[r2SCAN+U] Ba18NiHf8O36 (I4/mmm, tetragonal): formation energy = -3.34 eV per atom
[r2SCAN] NaBiS2 (sodium bismuth disulfide) (Ccc2, orthorhombic): formation energy = -0.87 eV per atom
[r2SCAN+rVV10] Ta2Co2AlSb (I-42d, tetragonal): formation energy = -0.34 eV per atom
[r2SCAN] Ti29N35 (I4/m, tetragonal): formation energy = -1.77 eV per atom
[r2SCAN+rVV10] RbZnH2 (P4/mbm): formation energy = -0.08 eV per atom
[r2SCAN+rVV10] WAs2S2 (Pc, monoclinic): formation energy = -0.53 eV per atom
[r2SCAN] Np2P2H (Ibam, orthorhombic): formation energy = -1.22 eV per atom
[HSE06] NaLi3Ca2Zr2F16 (P-4, tetragonal): formation energy = -3.69 eV per atom
[HSE06] α-tungstic oxide (P4/nmm, tetragonal): formation energy = -2.12 eV per atom; vs experiment: WO3 (P21/c): formation enthalpy = -200.84 kcal/mol (298 K, yellow form)
[r2SCAN] Ca4Hf3Ta2N10 (C2/m, monoclinic): formation energy = -1.63 eV per atom
[r2SCAN+U] bixbyite indium sesquioxide (Ia-3, cubic): formation energy = -1.94 eV per atom; vs experiment: formation enthalpy = -925.79 kJ/mol (cubic, 298.15 K)
[r2SCAN] LiPt (R-3m, rhombohedral): formation energy = -0.64 eV per atom
[r2SCANh] KCu15Zn8Si8Te16S16 (P1, triclinic), spin polarization neglected: formation energy = -0.47 eV per atom
[r2SCAN+rVV10] AgBiS2 (silver bismuth disulfide) (P-3m1, trigonal): formation energy = -0.27 eV per atom; vs experiment: AgBiS2 (phase not stated): formation enthalpy = -118.6 kJ/mol (298 K, EMF)
[r2SCAN] MgW6O12 (R-3, rhombohedral): formation energy = -2.13 eV per atom
[r2SCAN+rVV10] Lu2TiO5 (Cmcm, orthorhombic): formation energy = -3.66 eV per atom
[r2SCAN] Sr2Al7Ge (P4/mmm, tetragonal): formation energy = -0.28 eV per atom
[r2SCAN+D4] Bi2Ge3Se6 (C2/m, monoclinic): formation energy = -0.28 eV per atom
[HSE06+D3] PdSeO3 (palladium(II) selenite) (P2_1/m, monoclinic): formation energy = -0.61 eV per atom
[r2SCAN] UCN (C2/m, monoclinic): formation energy = -0.93 eV per atom
[r2SCAN] Ti2FeAl3 (P6_3/mmc, hexagonal): formation energy = -0.37 eV per atom
[r2SCAN+rVV10] Cu2ThTe3 (Cmcm, orthorhombic): formation energy = -0.72 eV per atom
[r2SCAN] K2CuNbO3Te (P4/nmm): formation energy = -1.90 eV per atom
[r2SCAN] Pb7Hf3O20 (P2/c, monoclinic): formation energy = -1.80 eV per atom
[r2SCAN] AgBTe2 (I-42d): formation energy = 0.14 eV per atom
[r2SCAN] FeAu2Al2 (I4/mmm): formation energy = -0.29 eV per atom
[r2SCAN+rVV10] Sc18Sb4N17 (P-3m1, trigonal): formation energy = -1.99 eV per atom
[r2SCAN+rVV10] VO2F (P212121): formation energy = -2.61 eV per atom
[HSE06] HgZn3O4 (Pmn2_1, orthorhombic): formation energy = -1.17 eV per atom
[r2SCAN] Li7SrCo10Al12 (Amm2, orthorhombic): formation energy = -0.35 eV per atom
[HSE06+D3] AgI (silver(I) iodide) (I4/mmm, tetragonal): formation energy = -0.26 eV per atom; vs experiment: AgI (phase not stated): formation enthalpy = -61.84 kJ/mol (298 K)
[r2SCAN] HfZr3Sn4O12 (Pc, monoclinic): formation energy = -2.69 eV per atom